Simulation summary

WC predicts that Y3PtZn2 (space group P-3m1) (on the lattice of Sc3PtZn2) has an average DOS within approximately ±0.2 eV of the Fermi level of 0.590 states/eV per atom.

r2SCAN-L predicts that CaLa3 (space group P-6m2) (on the lattice of CaY3) has a computed Eg of 0.0 eV.

PBEsol+SOC gives LaMn2AlGaSi (space group P4mm) a magnetic moment per atom of 0.2 Bohr magnetons per atom.

DFT (LDA) predicts that ordered SnS1.5Se0.5 (space group Ima2) (-1% biaxial strain in the (001) plane) has a mean atomic volume of 23 Å³/atom.

SevenNet-0 (machine-learned potential) gives Sc6Sn2C (space group Fm-3m) a formation enthalpy of -0.7 eV atom⁻¹.

AM05 predicts that SrBa3S4 (space group R-3m) has a mean atomic volume of 31 Å³/atom.

hybrid DFT (HSE06) predicts that CaIr2BP (space group I4mm) has a formation enthalpy of -0.8 eV atom⁻¹.

DFT (r2SCAN) predicts that CaMnTe2O8 (space group C2/m) has a hole conductivity effective mass (directional harmonic mean) of 0.462 m₀ and a largest local magnetic moment (spin contribution) of 2.612 μB.

DFT-PBEsol predicts that Ge2HfO4 (space group P42/mbc) has an elastic tensor component C33 of 190.3 GPa, an elastic tensor component C44 of 33.14 GPa and a Poisson's ratio (Voigt–Reuss–Hill average) of 0.351.

hybrid DFT (HSE06) gives Sc3Te2Se (space group P-3m1) a frequency of the lowest Γ-point optical mode (negative values denote imaginary frequencies) of 94.24 cm⁻¹.

DFT-PBEsol predicts that ordered Ga0.75Al0.25Sb0.75As0.25 (space group Pm) has a mean atomic volume of 27 Å³/atom.

DFT-PBEsol predicts that Ir2SnPb3 (space group Pn-3m) (+3% shear strain between [001] and [110]) (remark: doubtful: the k-mesh, or the interpolation on it, may be too coarse; without LO-TO splitting) has a highest optical phonon frequency at Γ of 142 cm⁻¹.

DFT (r2SCAN) predicts that NaO3 (space group P21) (at 20 GPa) (remark: doubtful: the cell's symmetry or starting geometry may have kept it from a lower structure) has an average DOS within approximately ±0.2 eV of the Fermi level of 0.528 states/eV per atom.

PET-OMAD-S (machine-learned potential) predicts that ordered W0.75Mo0.25N (space group P-6m2) has a frequency of the lowest Γ-point optical mode (negative values denote imaginary frequencies) of 105.7 cm⁻¹.

hybrid DFT (HSE06) gives BaSrMgAs2 (space group Cmc21) a computed Eg of 1.6 eV.

DFT-PBEsol predicts that Na2HgBr2Cl2 (space group Cmmm) has a CBM effective mass of 0.37 m₀.

hybrid DFT (HSE06) gives TiIr7 (space group Fm-3m) (+2% biaxial strain in the (001) plane) an average DOS within approximately ±0.2 eV of the Fermi level of 0.702 states/eV per atom, an E(ε) − E(0) of 22.06 meV per atom and an average in-plane normal stress (+ tensile, − compressive) of 12.19 GPa.

hybrid DFT (HSE06) gives Hf2Zr2CN3 (space group Pmmm) a computed Eg of 0.0 eV.

DFT (r2SCAN) gives ZnLaPt2Al2 (space group P-3m1) a frequency of the lowest Γ-point optical mode (negative values denote imaginary frequencies) of 61.92 cm⁻¹.

BEEF-vdW predicts that LiZnAs (lithium zinc arsenide) (space group R-3m) has a hole conductivity effective mass (directional harmonic mean) of 0.161 m₀.

DFT (r2SCAN) predicts that GaAl2PAs2 (space group I-4m2) (+2% uniaxial strain along [001]) has a strain averaged over the two transverse directions of -0.611 %.

hybrid DFT (HSE06) gives LaHg3Al (space group I4mm) (+1% biaxial strain in the (001) plane) a frequency of the lowest Γ-point optical mode (negative values denote imaginary frequencies) of 33.96 cm⁻¹.

DFT-PBEsol gives RaPbSe2 (space group R-3m) a computed lowest direct band-gap energy E_dir of 1.454 eV.

DFT-PBEsol gives Ba2MnCo3Sb4 (space group C222) a compression modulus of 62 GPa.